formula & symmetry & system & theory & remark & result \\
\hline
gas-phase reaction e + C₃F₆ → CF₂CFCF₂ + F⁺ + 2e & - & parent molecule: hexafluoropropene & B2GP-PLYP-D3(BJ)//ωB97X-D3(BJ) & this method's mean absolute error is over its lab check's limit & thermochemical threshold energy at 0 K 22.37 eV \\
low-density amorphous structure of InGaZnO₄ at 5.53 grams per cubic centimetre & - & Zn atom (bonded to 4 O and 1 H; to 3 O without the defect; 1.76 Å from the defect) at an O vacancy holding one H (charge +1; as H on metal; the missing O was bonded to 1 Ga and 2 Zn; nearest metals Zn at 2.1 Å, Ga at 2.2 Å, Zn at 2.5 Å, Zn at 3.3 Å and Ga at 3.8 Å) & r²SCAN & not checked against measurements; a learned potential made the glass; includes a lasting rearrangement of the glass; without the cell's charged background, about 0.2 eV higher per unit of positive charge; with the core hole its sign may differ & initial-state Zn 1s binding-energy shift (relative to its element's mean in the defect-free film) 0.35 eV; initial-state Zn 1s binding-energy shift (relative to the same atom without the defect) 0.28 eV \\
the gas-phase dissociative ionization e⁻ + ZrCl2I → ZrCl2⁺ + I + 2 e⁻ & - & - & PBE0-D3(BJ)//ωB97X-D3(BJ) & not checked against measurements & thermochemical threshold energy at 0 K 11.00 eV \\
clean (0001) face of Al₂O₃ in the alpha phase & - & Ga atom (in CH3Ga; bonded to C, and to 3 O of the surface) of reacted GaMe3 (split into CH3Ga (on O) and 2 × CH3 (on Al)), coverage = 0.73/nm2 & HSE06 ΔSCF on r2SCAN+rVV10 geometries & its lab check passed, but had no case like this; its calibration, in a metal, may not carry over; other products may be lower & core-level Ga 2p3/2 binding energy (from the vacuum level of the adsorbate-free surface, calibrated to one measured line) 1122.97 eV \\
isolated neutral V–Au atom pair & - & different orbitals for different spins, lowest state found & scalar-relativistic r2SCAN & - & expectation value of S² (0.7 Å apart) 6.02; expectation value of S² (0.8 Å apart) 6.02; expectation value of S² (0.9 Å apart) 6.03; expectation value of S² (1 Å apart) 6.03; expectation value of S² (1.1 Å apart) 6.03; expectation value of S² (1.2 Å apart) 6.03 \\
amorphous SiO₂ with 4.1 OH/nm² & - & reaction O-H* + HfI4 → O-HfI3* + HI at a full inhibitor layer of acetic acid (bound by AcOH + OH* → C2H3O2* + H2O; 3.4 per nm²), 1.45 nm² supercell & HSE06-D3(BJ)//r2SCAN+rVV10 & not checked against measurements; one patch of a glass that a learned potential made; the slab has a lower form & reaction energy (from the separated reactants to the adsorbed products) -1.22 eV; reaction energy (from the separated reactants to the separated products) -0.66 eV \\
4H-SiC & - & O in an interstitial position, 4H polytype, charge +1, spin 1/2, about Cs symmetry, nucleus: C with 4 Si at 1.87 to 1.90 Å, 3.01 Å from the atom with the most spin, mean of 2 alike & PBEsol on HSE06 geometries & - & isotropic ¹³C hyperfine coupling a 16.1 MHz; axial ¹³C hyperfine coupling b (A∥ = a + 2b) 3.03 MHz; net spin on the atom (in its Voronoi cell) 0.027 electrons \\
the third transition state in the aqueous cleavage of the Ge-O bond of Ge(OH)2F-OGe(OH)3 (a cluster model of GeO2) by HF & - & 3 further explicit waters, etchant at 1 mol/L, associative path; at this point: Ge-O forms & B3LYP-D4/C-PCM & - & Ge-O distance (bond to the leaving group) 1.800 Å; magnitude of the imaginary frequency 84 cm-1; Ge-O distance (forming bond) 2.718 Å; angle between the forming bond and the bond to the leaving group 75 degrees \\
gas-phase dissociative ionization e⁻ + InCl3(OMe2) → InCl2(OMe2) + Cl⁺ + 2 e⁻ & - & - & r2SCAN-D4//ωB97X-D3(BJ) & not checked against measurements & thermochemical threshold energy at 0 K 16.92 eV \\
gas-phase dissociation GaMe2(OiPr) → GaMe(OiPr) + CH3 & - & - & CCSD(T)//ωB97X-D3(BJ) & not checked against measurements & bond dissociation energy at 0 K 3.25 eV \\
single S atom adsorbed on graphene & - & - & transition-state theory on PBEsol with r2SCAN+rVV10's prefactor & the same calculation in r2SCAN+rVV10 missed its lab check on barriers & rate per path of hopping in the easiest direction (25 °C) 3.8e+06 s⁻¹; rate per path of hopping in the easiest direction (100 °C) 8e+07 s⁻¹; rate per path of hopping in the easiest direction (250 °C) 2.7e+09 s⁻¹; rate per path of hopping in the easiest direction (400 °C) 1.9e+10 s⁻¹ \\
polar Pca2₁ phase of HfO₂ with 6.25 cat.% Sr and compensating vacancies on 3.12% of O sites & - & coherently strained (111) film, +2% biaxial, disorder represented by one Hf₃₀Sr₂O₆₂ quasirandom cell, single ferroelectric domain, 1-axis long, 3-axis parallel to the fluorite-referenced polarization & r2SCAN+rVV10 & not checked against measurements; the polar phase is strongly distorted & elastic constant C11 300 GPa; elastic constant C22 366 GPa; elastic constant C33 381 GPa; elastic constant C23 115 GPa; elastic constant C13 92 GPa; elastic constant C12 108 GPa \\
H_i defect in amorphous In-Ga-Zn oxide, cation ratio In:Ga:Zn = 4:1:1 & - & charge +1, hydroxyl O bonded to In at 2.15, 2.19 and 2.31 Å, next O at 1.72 Å from H & r²SCAN & a learned potential made the glass; this method's wavenumbers just missed their lab check & harmonic O-H stretch wavenumber 3148 cm-1; O-H bond length 0.993 Å; Bader charge of H 0.63 e \\
h-BN & - & Zr replacing B, μi = μi(pure element) for every species & r2SCAN+rVV10 with HSE06 band edges & not converged with the cell's size; not checked against measurements & formation energy with Fermi level in mid gap 3.51 eV; most stable charge with Fermi level in mid gap 1 e \\
Al3Zr & I4/mmm & Zr vacancy, D023 structure & RPBE & the same calculation in r2SCAN missed its lab check on diffusion in compounds & effective formation energy (stoichiometric crystal at 300 °C) 1.43 eV \\
amorphous TiO2 with 4.1 OH per nm² & - & reaction O-H* + MoCl5 → O-MoCl4* + HCl at a full inhibitor layer of butanethiol (bound by BuSH + OH* → C4H9S* + H2O; 2.7 per nm²), 1.46 nm² cell, gas at 10 Pa & transition-state theory on r2SCAN+rVV10 & not checked against measurements; a lower path may exist; an unconfirmed saddle; one patch of a glass that a learned potential made; other bonds change too; with estimated vibrations & log10 of the net rate per site in s⁻¹, ignoring competing reactions (250 °C) -2.8; log10 of the net rate per site in s⁻¹, ignoring competing reactions (400 °C) -2.2; log10 of the net rate per site in s⁻¹, ignoring competing reactions (550 °C) -2.0 \\
gas-phase DI channel e⁻ + NH₂I → 2e⁻ + NHI⁺ + H & - & - & ωB97M-V//ωB97X-D3(BJ) & not checked against measurements; a ground state's spin is unsure & thermochemical threshold energy at 0 K 13.63 eV \\
bare Mo(110) surface versus an amorphous Si₃N₄ surface with 4.3 NH₂ per nm² and 4.3 NH per nm² & - & initial uptake of tricarbonyl(cycloheptatriene)molybdenum after the inhibitor aniline (100 Pa; a full layer wherever it stays), p_precursor = 10 Pa & transition-state theory on rev-vdW-DF2//r2SCAN+rVV10 (no better than guessing on published processes) & this method missed its lab check on sticking probabilities; first steps on ideal surfaces, not a film's selectivity; one patch of a glass that a learned potential made; the slab has a lower form; this approach missed its lab check on selectivity; uptake on Mo(110) is rough & log10 of the uptake rate on Mo(110) over that on Si3N4 (150 °C) -9.0; log10 of the uptake rate on Mo(110) over that on Si3N4 (250 °C) -7.8; log10 of the uptake rate on Mo(110) over that on Si3N4 (350 °C) -7.6 \\
bare NiSi(010), in the setting Pnma, whose b is the shortest axis & - & surface Ni atom (bonded to H and 4 Si, and to Si of the adsorbate; 0.1 Å above the adsorbate-free surface's top heavy atom) beside reacted SiH4 (split into SiH3 (on Ni and Si) and H (on Si)), coverage 0.89 per nm² & r2SCAN ΔSCF on r2SCAN+rVV10 geometries & its lab check passed, but had no case like this; the thin slab distorts; the surface is metastable, as it has a lower form; other products may be lower & core-level Ni 2p3/2 binding-energy shift (relative to the substrate's own line) -0.51 eV; initial-state part of the Ni 2p3/2 shift (relative to the substrate's own line) -0.50 eV; final-state (screening) part of the Ni 2p3/2 shift (relative to the substrate's own line) -0.01 eV \\
gas-phase reaction e + Mo(O)H → MoH + O⁺ + 2e & - & - & B2GP-PLYP-D3(BJ)//ωB97X-D3(BJ) & not checked against measurements & thermochemical threshold energy at 0 K 19.72 eV \\
single interstitial Ir atom in a-Si₃N₄ & - & charge q = -1, EF − E_VBM = Eg/2, mean of the per-cell minimum-energy sites & HSE06 on r2SCAN geometries & not checked against measurements; a learned potential made the glass; the guest binds to a flaw of the glass in some cells; the glass settled further in some cells & solution energy (against a free Ir atom) -4.75 eV \\
gas-phase reaction Al(CH3CH(CH3)O)(CH3)2 + SiH3NHSiH3 → Al(CH3CH(CH3)O)(N(SiH3)2)(CH3) + CH4 & - & second reactant: a molecular model of an imide bridge; surface modeled: silicon nitride & PW6B95-D3(BJ)//ωB97X-D3(BJ) & not checked against measurements & reaction enthalpy at 298 K -114.0 kJ/mol \\
RuSi & Pm3̄m, #221 & O in an interstitial position, in equilibrium with O₂ at 1 bar, compound phases excluded & PBEsol on rescaled r2SCAN geometries & not checked against measurements & log10 of the solubility in O atoms per host atom (100 °C) -26.3; log10 of the solubility in O atoms per host atom (400 °C) -16.3; log10 of the solubility in O atoms per host atom (800 °C) -11.7 \\
(101̄0) face of wurtzite-phase ZnO, initially adsorbate-free, following hydrogen uptake of 8.9 atoms/nm² & - & 1.34 nm² surface cell & r2SCAN+rVV10 & - & mean Bader charge before the modification (surface Zn bonded to 1 H of the added atoms) 1.24 e; mean Bader charge after the modification (surface Zn bonded to 1 H of the added atoms) 1.05 e; mean length of the intact back bonds to O before the modification (surface Zn bonded to 1 H of the added atoms) 1.888 Å; mean length of the intact back bonds to O after the modification (surface Zn bonded to 1 H of the added atoms) 2.046 Å \\
Na on free-standing pristine 1L h-BN under +2% biaxial strain (tensile) & - & TS for passing through the sheet & r2SCAN+rVV10 & - & deformation energy of the sheet 11.33 eV \\
gaseous Sb(SiH3)2 & - & name: bis(silyl)antimony & ωB97X-D3(BJ) & - & Hirshfeld charge on the Sb atom 0.04 e; Hirshfeld charge on each silyl ligand -0.02 e; Hirshfeld spin population on the Sb atom 0.85; Hirshfeld spin population on each silyl ligand 0.08 \\
V_O + 2 H near the amorphous SiO₂/amorphous InGaZnO₄ interface, model 2 & - & 0.5 Å deep in a-SiO₂, measured from interface 2 & HSE06 & one site in one model; the passivant doesn't stay bonded at the defect & net spin moment (charge state +4) 0.00 μB \\
CuAl2 & I4/mcm & free-standing 1.87 nm thick (101) film, 30 atomic layers, both faces Al-terminated and cut 0.34 Å above the next Cu layer & RPBE on rescaled r2SCAN geometries & not checked against measurements & excess energy over the bulk crystal (0 K) 0.100 eV/atom; excess energy per nominal surface area (0 K) 1.00 J/m² \\
zinc-blende GaAs & F-43m & interstitial W & HSE06 & a lower state may be missing; this method missed its lab check & lowest stable charge 0.00 e \\
amorphous indium gallium zinc oxide with an atomic ratio of In:Ga:Zn = 1:1:2 & - & Zn atom (neighbours O at 1.90, 1.96 and 2.00 Å; H at 1.64 Å; nearest metal Zn at 2.70 Å; 1.64 Å from the defect) at an O vacancy holding one H (charge -1; as H on metal; the missing O was bonded to 1 In, 1 Ga and 2 Zn; nearest metals In at 1.7 Å, In at 2.1 Å, Zn at 2.2 Å, Ga at 2.7 Å and Zn at 3.2 Å) & HSE06 ΔSCF on r2SCAN geometries & not checked against measurements; a learned potential made the glass; metals trap two of the electrons, and in HSE06 such forms are almost never as stable as charge +1; includes a lasting rearrangement of the glass; without the cell's charged background, about 0.2 eV higher per unit of positive charge & core-level Zn 2p binding-energy shift (relative to its element's mean in the defect-free film) -0.23 eV \\
AlRh & Pm3̄m, #221 & freestanding 0.77 nm thick membrane with (111) surface orientation, made, 9 atomic layers thick, Al-terminated top and bottom, current in the [101̄] direction at 300 K & PBEsol + non-self-consistent spin-orbit coupling on rescaled r2SCAN geometries & not checked against measurements & ballistic conductance per width (Fermi level shifted by -0.2 eV) 6.03 G₀/nm; ballistic conductance per width (Fermi level shifted by -0.1 eV) 5.42 G₀/nm; ballistic conductance per width (Fermi level shifted by +0.1 eV) 5.78 G₀/nm; ballistic conductance per width (Fermi level shifted by +0.2 eV) 6.16 G₀/nm \\
CHC* + O* → C2* + OH* on Ni(111) & - & - & optB88-vdW//rev-vdW-DF2 & not checked against measurements & reaction energy (each species adsorbed separately) 0.72 eV \\